Compound, Space group, System, Functional, Remark, Result
H/Si(110) with one H atop every surface Si atom, -, "recoil ejection of H from the surface, kick 50° from the outward normal at a random open azimuth to the outermost H, which has 1 H-Si bond to the surface, 1.25 nm² cell at 0 K, single trajectory after a 4.133 eV recoil", r2SCAN molecular dynamics, -, maximum force opposing ejection of the H atom 2.42 eV/Å; hydrogen height increase Δh at peak force 0.49 Å; polar ejection angle θ as the H clears the surface 85 deg; in-plane kinetic energy of H on leaving the surface 0.54 eV; instantaneous kinetic energy of the substrate atoms as the H breaks clear 0.05 eV; largest substrate-atom displacement u_max at the instant the emitted H gets clear 0.09 Å
F-terminated monoclinic HfO2(001) (7.6 bridging F/nm²), -, "N atom (bonded to N and O) of intact adsorbed N2O, adsorbate coverage of 0.95 per nm²", r2SCAN on r2SCAN+rVV10 geometries, "one of several forms of this termination; the surface is metastable, as it has a lower form", initial-state Bader charge of N (no core hole) -0.09 e
non-crystalline In–Ga–Zn oxide with [In]:[Ga]:[Zn] = 3:1:2, -, "O atom (of a hydroxyl; neighbours In at 2.25 Å (which has 5 O), In at 2.27 Å (5 O), In at 2.51 Å (7 O); H at 0.979 Å; 0.98 Å from the defect) at interstitial H (charge +1; as a hydroxyl; nearest metals Zn at 2.5 Å, In at 2.5 Å, In at 2.8 Å, In at 2.9 Å and Ga at 2.9 Å)", r2SCAN meta-GGA, "not checked against measurements; a learned potential made the glass; without the cell's charged background, about 0.2 eV higher per unit of positive charge; with the core hole its sign may differ", O 1s XPS binding energy shift (initial-state approximation) referenced to the mean of all O sites in the defect-free film 0.95 eV; initial-state ΔBE(O 1s) vs. the same atom without the defect 1.15 eV
SiH3 adsorbed on Rh(211) precovered with 1.7 hfac per nm², -, "1.78 nm² cell, hfac: hexafluoroacetylacetonate", r2SCAN+rVV10//rev-vdW-DF2, the same calculation in rev-vdW-DF2 missed its lab check on clean surfaces; an adsorbed state may be short-lived; the layer has a lower arrangement that the search missed; the search may have missed a lower arrangement of the layer; the slab's lower magnetic state isn't used, formation energy relative to SiH4(g) and H2(g) -2.77 eV
MoCp2Cl2 adsorbed on Mo(110) precovered with 3.4 C2H5 per nm², -, slab area 1.75 × 10⁻¹⁴ cm² per cell, RPBE//rev-vdW-DF2, the same calculation in rev-vdW-DF2 missed its lab check on clean surfaces; an adsorbed state may be short-lived; it may split as it lands, adsorption energy E_ads (negative = bound) 0.07 eV; coverage-induced change in adsorption energy from the clean surface (positive if weaker) 1.00 eV
aqueous-phase [Bi(C2H3N3)2(H2O)6]3+, -, "square antiprismatic, singlet, ligand bound by 2 ring N, protonated at ring N ×2; ligand, in any protonation state: 1,2,4-triazole", ωB97M-V/SMD//B3LYP-D4 with no outer waters, -, lowest Wiberg bond order from Bi to the ligand's ring N 0.34; highest Wiberg bond order from Bi to the ligand's ring N 0.35; Bi–Ow Wiberg bond index (min) 0.18; largest Wiberg index between bismuth and any aqua ligand 0.25
amorphous In2O3, -, "O atom (bonded to 3 In; 3.49 Å from the defect) at two interstitial H from a split H2 (charge 0; as one H on metal and a hydroxyl; the metals nearest to either H are In at 1.9 Å, In at 2.1 Å, In at 2.6 Å, In at 2.6 Å and In at 3.1 Å)", HSE06 on r2SCAN geometries, such values missed their lab check; a learned potential made the glass; includes a lasting rearrangement of the glass, ¹⁷O C_Q 1.89 MHz
Ge dangling bond (backed by two Si and one Ge) with added OH near the interface of SiO2 on relaxed Si0.25Ge0.75(001), -, 0.9 Å from interface 1 on the Si0.25Ge0.75 side, r2SCAN meta-GGA, "one site in one model; the site was built around H, so may be tight; a lower structure may be missing; not checked against measurements", "passivation reaction energy (negative = exothermic) with O2 and H2 molecules as reservoirs, EF at mid-gap of Si0.25Ge0.75 -3.32 eV; ΔE_pass for H2O → 1/2 H2 passivation (exothermic < 0), EF at midgap of Si0.25Ge0.75 -0.83 eV"
the reaction Co(tmeda)Cl2* + H* → Co(tmeda)Cl* + HCl* on Co/Si-terminated CoSi2(110), -, tmeda: tetramethylethylenediamine, r2SCAN+rVV10//rev-vdW-DF2, "the same calculation in rev-vdW-DF2 missed its lab check; the path's real top is probably higher; probably too high; only an estimate, as no saddle converged", Ea relative to separately adsorbed reactants 0.78 eV
α-quartz SiO2(0001) with a geminal silanol coverage of 9.7 nm⁻² after HF addition at 2.8 nm⁻², -, "one impact of a neutral 25 eV Ar atom, along the surface normal, aiming point 0.1 Å from the uppermost Si atom, trajectory missing H 1.6 Å above the top by 1.57 Å and O 1.6 Å above the top by 1.78 Å, 0 K slab, depth d > 0 below the host's highest atom, d < 0 above it", r2SCAN molecular dynamics, "the total energy wasn't well conserved; one trajectory, not a mean", projectile kinetic energy at 1.2 fs 25.02 eV; projectile kinetic energy at 7.1 fs 24.93 eV; projectile kinetic energy at 13 fs 24.33 eV; projectile kinetic energy at 19 fs 22.64 eV; projectile kinetic energy at 25.2 fs 20.75 eV; projectile kinetic energy at 31.6 fs 16.98 eV
non-crystalline In–Ga–Zn oxide with [In]:[Ga]:[Zn] = 2:1:2, -, "O atom (bonded to 2 In and 2 Zn; 3.74 Å from the defect) at interstitial H (charge -1; as a hydroxyl; nearest metals Zn at 2.5 Å, In at 2.7 Å, In at 2.8 Å, In at 3.0 Å and Zn at 3.1 Å)", HSE06 on r2SCAN geometries, "such values missed their lab check; a learned potential made the glass; metals trap two of the electrons, and in HSE06 such forms are almost never as stable as charge +1; includes a lasting rearrangement of the glass", ¹⁷O C_Q 2.83 MHz
an In dangling bond (backed by two P and one O) with added Cl near the interface of HfO2 on In-terminated InP(001), -, "1.0 Å into the InP from interface 2, the lower cation-terminated (001) face of InP against HfO2", HISS, one site in one model; shallow levels aren't counted; a lower structure may be missing; the passivant also bonds to other atoms, equilibrium trap charge state with the Fermi level at Ev of InP 2 e; thermodynamically stable charge state at EF = E_CBM in InP 0.00 e
α-alumina, -, "Rh interstitial, ground-state configuration in each charge state", DD-r2SCAN, not checked against measurements, "relaxation volume (charge state +3, electron reservoir at the VBM) 17.6 Å3; V_rel (q = +3, EF = CBM) 41.7 Å3; strain derivative of the defect formation energy, dE_f/dε, for biaxial tension in the (001) plane, q = +3, EF at the VBM 19 meV/%; strain derivative of the defect formation energy under uniaxial tension along [100], charge state +3, Fermi level at the VBM 7 meV/%"
pyridine on clean Ru(10-10), -, 1.09 intact molecules per nm², r2SCAN+rVV10, -, "substrate deformation energy E_def,sub 0.32 eV; deformation energy of the adsorbate 3.40 eV; interaction energy of the strained adsorbate and surface in the distortion/interaction analysis -6.98 eV; nonlocal correlation contribution to the adsorption energy (dispersion) -0.74 eV"
HfF4(100) surface, -, "reaction Hf* + 4 F* + 4 H2O(g) → Hf vacancy + Hf(OH)4(g) + 4 HF(g) at a top Hf atom (originally bonded to 6 F), periodic surface cell, 1.52 nm² in area", r2SCAN+rVV10, this method missed its lab check on which materials etch, overall ΔE per removed atom 5.91 eV
monoclinic zirconia, P21/c, "La atom occupying a Zr lattice site, charge +2, spin 3/2, about C1 symmetry, nucleus: O with 1 O at 2.10 Å and 4 Zr at 2.22 to 2.45 Å, 8.09 Å from the atom with the most spin", HSE06 hybrid DFT, "a lower, rearranged state exists", p-projected spin magnetization within the atom's PAW sphere 0.391 electrons
hafnium nitride, Fm-3m, "bound P–vacancy pair, with the vacancy on the N site,, relative to the defect-free crystal, P adjacent to 6 Hf, PH3 as P source and H2 as by-product, pure N as reservoir for the removed N", r2SCAN+rVV10 on rescaled r2SCAN geometries, not checked against measurements, solution energy without ZPE correction 3.72 eV; E_sol incl. r2SCAN ZPE 3.57 eV
monoclinic gallium oxide, -, "Be atom occupying a Ga lattice site paired with the H interstitial, charge 0, on the Ga site with 4 O at 1.84 to 1.87 Å, atom: O with 1 Be at 1.69 Å and 3 Ga at 2.04 to 2.08 Å, 1.7 Å from the defect", r2SCAN ΔSCF, such values missed their lab check, ΔEB(O 1s) relative to the same site in the perfect lattice -0.50 eV; O 1s core-level binding energy shift relative to the average over O sites in the perfect crystal -0.40 eV; initial-state contribution to the O 1s core-level shift relative to the same site in the perfect crystal -0.57 eV; final-state relaxation contribution to the O 1s BE shift from the perfect-lattice value at the same site 0.07 eV
clean Pt(111), -, "Si atom (bonded to 2 N and 2 C) of intact adsorbed SiMe2(NMe2)2, adsorbate coverage of 0.94 per nm²", PBEsol ΔSCF on r2SCAN+rVV10 geometries, not checked against measurements, "core-level Si 2p3/2 binding-energy shift (relative to Si bonded to 2 N and 2 C in gaseous SiMe2(NMe2)2, after adding the adsorbate-free surface's work function) 1.42 eV"
Si28B6P4O75 model of BPSG with three B and two P for every 14 Si, -, "reaction B-O + HBr → B-Br + H-O of one molecule with one B-O bond, one representative 1.35 Å B–O bond in a 142° B–O–Si linkage, with 3 O ligands on the attacked B and 1 B and 1 Si on the leaving O", r2SCAN on r2SCAN+rVV10 geometries, not checked against measurements; the glass is a bond-switching model, energy of the pre-reaction complex relative to the gas-phase molecule and the bare glass 0.25 eV
Hf0.5Zr0.5O2 in the orthorhombic Pbcn structure with 12.5% Sc and 6.25% W substitution on the cation sublattice, -, "fully relaxed, single Hf13Zr13Sc4W2O64 SQS", HSE06 on r2SCAN+rVV10 geometries, not checked against measurements, computed VBM–CBM gap (counting any defect levels) 4.28 eV
amorphous MgSiO3, -, one N2 molecule, transition-state theory on r2SCAN on r2SCAN+rVV10 geometries, "not checked against measurements; a learned potential made the glass; uncertain by an order of magnitude or more; a real film may be far more permeable; in some cells a lower path may be missing, or the top is approximate, as no saddle converged, or counted from a lower form of the glass, or one of the path's saddles is unconfirmed, so the barrier may be too low", "log10 of the permeation coefficient in mol/(m·s·Pa) (low-pressure limit, 25 °C, median of 5 cells) -72.7; log10 of the permeation coefficient in mol/(m·s·Pa) (low-pressure limit, 200 °C, median of 5 cells) -51.7; log10 of the permeation coefficient in mol/(m·s·Pa) (low-pressure limit, 400 °C, median of 5 cells) -41.0; log10 of the permeation coefficient in mol/(m·s·Pa) (low-pressure limit, 900 °C, median of 5 cells) -30.1"
β-Si3N4(0001) with 6.0 NH2 and 6.0 NH per nm², -, "band of the Si-Cl stretch of Cl bonded to Si (one mode per cell) at the reacting site after the step N-H* + SiMe3Cl → N-SiMe2Cl* + CH4, 1.5 nm² cell", rev-vdW-DF2, the product may have lower forms, mean internuclear distance r of the bonds taking part in the stretch 2.122 Å
clean rutile GeO2(110), -, "ordered monolayer of the alcohol C4H10O (R-OH → RO* + H*, R = butyl, H* on a surface anion), grafting density 4.2 molecules/nm², 3 per simulation cell", optB88-vdW on rev-vdW-DF2 geometries, "this kind of calculation missed its lab check; sensitive to the slab's thickness; such changes were mostly too negative; protons moved, so the layer isn't quite the equation's product", WF shift vs. uncoated substrate (flat-band vacuum-level step) -2.23 eV
monoclinic P21/c HfO2 co-doped with Ca (3.12%) and Ta (6.25%) on the cation sublattice, -, "fully relaxed, single Hf29Ta2CaO64 SQS", r2SCAN+rVV10, not checked against measurements, shortest pseudocubic lattice parameter 5.089 Å; length of the middle pseudocubic axis 5.185 Å; maximum pseudocubic lattice parameter 5.257 Å
non-crystalline In-Zn oxide of metal composition In:Zn = 2:1, -, "Zn atom (bonded to 4 O; 3.00 Å from the defect) at interstitial H (charge -1; as H on metal; nearest metals Zn at 1.6 Å, Zn at 2.2 Å, Zn at 2.7 Å, In at 2.8 Å and Zn at 3.0 Å)", HSE06 on r2SCAN geometries, such values missed their lab check; a learned potential made the glass; usually not the lowest form at this charge; includes a lasting rearrangement of the glass, ⁶⁷Zn C_Q 23.0 MHz
a Si vacancy near the interface of SiO2 on Si0.5Ge0.5(001) strained to Si, -, "0.9 Å into the Si0.5Ge0.5 from interface 1, at a site bonded to 1 Ge + 2 O + 1 Si", HSE06 hybrid DFT, one site in one model; the defect moves or rebonds away from this site; not converged with the cell's size; this method missed its lab check, "Franck–Condon (vertical) charge transition level, 0 → -1, above the Si0.5Ge0.5 valence band edge 0.78 eV; E_relax after vertical transition (0 → -1) 0.16 eV; Franck–Condon (vertical) charge transition level, -1 → 0, above the Si0.5Ge0.5 valence band edge 0.46 eV; E_relax after vertical transition (-1 → 0) 0.15 eV; ΔQ (0/-1) 3.1 amu^½ Å"
Al(N(CH3)2)2(CH3) adsorbed on Al-terminated Al3Ti(110) precovered with 8.6 C per nm², -, slab area 1.4 × 10⁻¹⁴ cm² per cell, r2SCAN+rVV10//rev-vdW-DF2, the same calculation in rev-vdW-DF2 missed its lab check on clean surfaces; the surface itself rearranges; the layer rearranges into a lower form than its reference; the layer has a lower arrangement that the search missed; may include a further rebuilding of the surface, adsorption energy E_ads (negative = bound) -4.55 eV; coverage-induced change in adsorption energy from the clean surface (positive if weaker) -1.74 eV
silicon carbodiimide nitride, Aea2, Gd atom occupying a C lattice site, DD-RSH-CAM, a further charge may be stable; this method missed its lab check, highest thermodynamically stable charge state 3 e; minimum stable charge state -1 e
gas-phase reaction AlMeCl2 + HF → AlFCl2 + CH4, -, -, transition-state theory on ωB97M-V//PBE0-D3(BJ), not checked against measurements; the reactants first form a complex; the barrier from the reactants' complex may be much higher, base-10 logarithm of the per-molecule reaction rate in s⁻¹ at 200 °C and p(co-reactant) = 100 Pa 4.0; base-10 logarithm of the per-molecule reaction rate in s⁻¹ at 300 °C and p(co-reactant) = 100 Pa 3.7; base-10 logarithm of the per-molecule reaction rate in s⁻¹ at 400 °C and p(co-reactant) = 100 Pa 3.5
near-interface C_O in an a-HfO2/a-In3GaZn2O8 stack, -, "d_int = 2.5 Å (in a-In3GaZn2O8, from interface #1)", r2SCAN meta-GGA, one site in one model; one charge is only metastable; the glass itself may hold the carrier; includes a wider rearrangement of the stack; the same calculation in HSE06 missed its lab check, "ε(+1/0) − E_VBM, a-In3GaZn2O8 2.08 eV; ε(0/-1) − E_VBM, a-In3GaZn2O8 1.57 eV"
substitutional nitrogen impurity (N_O) in an amorphous oxide of In and Ga in the atomic ratio 1:5, -, -, r2SCAN meta-GGA, "a learned potential made the glass; not checked against measurements, and a related check on crystals missed; a single hole may be bound too weakly", site-to-site standard deviation of the effective correlation energy U 0.45 eV